DFT results

Compound & Symmetry & System & Method & Remark & Result & measured \\
\hline
NiS2F2 & P-1 & - & r2SCAN+rVV10 & - & stiffness coefficient c$_{44}$ 24.0 GPa; stiffness coefficient c$_{55}$ 25.3 GPa; stiffness coefficient c$_{66}$ 7.5 GPa; stiffness coefficient c$_{14}$ 0.4 GPa; stiffness coefficient c$_{15}$ 0.3 GPa; stiffness coefficient c$_{16}$ 0.3 GPa & - \\
orthorhombic BaSrRhP & Amm2, orthorhombic & - & DFT-HSE06 & - & calculated minimum direct energy gap 0.45 eV; calculated band gap with SOC 0.12 eV; calculated minimum vertical band gap in the presence of SOC 0.47 eV & - \\
monoclinic C$_{2}$H$_{7}$O$_{8}$PSr & P2$_{1}$/c, monoclinic & - & r2SCAN + spin-orbit coupling & - & VB spin splitting 0.00 meV; spin-splitting parameter α of the valence band 0.00 eV Å; spin-orbit-induced spin splitting in the conduction band 0.00 meV; spin-splitting parameter α of the conduction band 0.00 eV Å & - \\
monoclinic NdDy$_{2}$In$_{3}$Se$_{6}$ & C2/m, monoclinic & - & r2SCAN+rVV10 & - & shortest Dy–Se bond length 2.86 angstrom; shortest Nd–Se bond length 2.94 angstrom; shortest In–Se bond length 3.21 angstrom & - \\
orthorhombic Rb$_{2}$K$_{2}$Au$_{2}$O & Immm, orthorhombic & - & DFT-r2SCAN & - & shortest K–O bond length 2.54 angstrom; shortest Rb–O bond length 2.80 angstrom; shortest K–Au bond length 3.28 angstrom & - \\
tetragonal Rb$_{4}$Au$_{2}$O & I4/mmm, tetragonal & - & DFT-r2SCAN & - & band gap pressure coefficient -130 meV/GPa; calculated hydrostatic deformation potential of the gap (dE_g/dlnV) 1.83 eV; calculated hydrostatic deformation potential of the lowest direct gap (dE/d ln V) 1.67 eV; bulk modulus B 14.0 GPa & - \\
tetragonal EuIr$_{2}$Ge$_{2}$ & I4/mmm, tetragonal & Mössbauer hyperfine parameters of 193Ir & DFT-r2SCAN & - & isomeric shift of iridium referred to Ir metal -0.69 mm/s & - \\
monoclinic Al$_{2}$Si$_{2}$O$_{7}$ & C2/m, monoclinic & - & DFT-r2SCAN & - & shear modulus 75.9 GPa; Young's modulus 202 GPa; Poisson's ratio σ 0.33; crystallographic density D$_{x}$ 3.43 g/cm3; bulk modulus B 179 GPa; elastic anisotropy (universal index) 2.9 & Al2Si2O7 (metakaolinite): density 2.6 g/cm³ (298 K) \\
monoclinic Ca$_{3}$Ni$_{4}$In$_{2}$ & C2/m, monoclinic & - & DFT-r2SCAN & metallic, and in good metals electrons carry most of the heat & K/G 2.83; speed of sound (longitudinal) 4.31 km/s; shear-wave speed c$_{s}$ 2.11 km/s; average sound speed v$_{avg}$ 2.37 km/s; Debye temp. 259 K; minimum phonon thermal conductivity 0.64 W m-1 K-1 & - \\
tetragonal Pd$_{8}$In & I4/mmm, tetragonal & - & DFT-r2SCAN & - & average volume per atom 15 Å³ per atom & - \\
triclinic Cu$_{3}$(AsO$_{4}$)$_{2}$ & P$\bar{1}$, triclinic & - & DFT-r2SCAN & - & spacing between the uppermost valence band and the next one of like spin 0.12 eV & - \\
C18H32CdN6O6S2 & P-1 & - & r2SCAN+rVV10 & - & density of states effective mass for electrons 9.8 m_0; conduction-band effective DOS at room temperature 7.6e+20 cm⁻³; energy separation to the next conduction band 0.88 eV; effective hole mass 12 m_0; effective hole mass for density of states calculations 11 m_0; effective density of states in the valence band at room temperature 9.2e+20 cm⁻³ & - \\
Fr2KCdF6 & Fm-3m & - & DFT-r2SCAN & - & Cd atomic magnetic moment μ(Cd) 0.20 Bohr magnetons; F atomic magnetic moment μ(F) 0.14 Bohr magnetons & - \\
triclinic C$_{22}$H$_{16}$CoN$_{14}$S$_{2}$ & P$\bar{1}$, triclinic & - & r2SCAN+rVV10 & - & Co atomic magnetic moment μ(Co) 2.57 Bohr magnetons & - \\
TiTaCo2 & Fm-3m & - & DFT-r2SCAN & - & bare intraband plasma frequency ħω_p 4.29 eV; lowest plasmon energy 16.91 eV; solar absorptance of an opaque sample 48 %; luminous transmittance of a 10 nm thick film 24 %; mean ε2 over 800–2500 nm (interband only, no Drude term) 22 & - \\
rhombohedral HgCdS$_{2}$ & R3m, rhombohedral & - & r2SCAN+rVV10 & - & stiffness coefficient c$_{11}$ 88.1 GPa; stiffness coefficient c$_{12}$ 53.2 GPa; stiffness coefficient c$_{13}$ 47.2 GPa; stiffness coefficient c$_{33}$ 91.5 GPa; stiffness coefficient c$_{44}$ 12.5 GPa; stiffness coefficient c$_{14}$ -7.0 GPa & - \\
tetragonal TiPt$_{5}$Zn$_{4}$ & P4/mmm, tetragonal & - & DFT-r2SCAN & - & shortest Pt–Zn bond length 2.64 angstrom; shortest Ti–Pt bond length 2.74 angstrom & - \\
cubic Mg$_{16}$GaAl$_{12}$ & I$\bar{4}$3m, cubic & - & DFT-r2SCAN & - & ε$_{1}$ at 633 nm -40; imaginary part of the dielectric constant at a wavelength of 633 nm 27 & - \\
orthorhombic La$_{4}$NiIr$_{3}$ & Pmm2, orthorhombic & - & DFT-r2SCAN & - & plasma frequency ω$_{p}$ 3.44 eV; root mean square (RMS) electron velocity on the Fermi surface 4.95 ×10⁵ m/s; ρ·λ 21.4 ×10⁻¹⁶ Ω m²; plasma frequency along the direction where it is lowest 3.14 eV; largest intraband plasma frequency 3.71 eV; figure of merit ρλ along the optimal transport axis 18.6 ×10⁻¹⁶ Ω m² & - \\
orthorhombic Ag$_{6}$Zn$_{5}$In & Cmmm, orthorhombic & - & DFT-r2SCAN & - & stiffness coefficient c$_{11}$ 141 GPa; stiffness coefficient c$_{12}$ 63.1 GPa; stiffness coefficient c$_{13}$ 101 GPa; stiffness coefficient c$_{22}$ 142 GPa; stiffness coefficient c$_{23}$ 97.4 GPa; stiffness coefficient c$_{33}$ 97.7 GPa & - \\
tetragonal V$_{2}$MoAu & P4/mmm, tetragonal & - & DFT-r2SCAN & - & absolute local spin moment on V including SOC 1.11 Bohr magnetons & - \\
orthorhombic Ca$_{2}$Ir$_{3}$Al$_{9}$ & Cmcm, orthorhombic & - & DFT-r2SCAN & - & formation energy -0.8 eV atom⁻¹ & - \\
hexagonal TiTaB$_{4}$ & P6/mmm, hexagonal & - & DFT-r2SCAN & - & imaginary part of the interband dielectric function at 3 eV 13; imaginary part of the interband dielectric function at 5 eV 8.5 & - \\
monoclinic Ba$_{4}$AuBi$_{2}$As$_{2}$ & C2/m, monoclinic & - & r2SCAN+rVV10 & - & average Bader volume per Ba atom 29.4 Å3; average Bader volume per Au atom 31.2 Å3; average Bader volume per Bi atom 45.3 Å3; average Bader volume per As atom 38.5 Å3 & - \\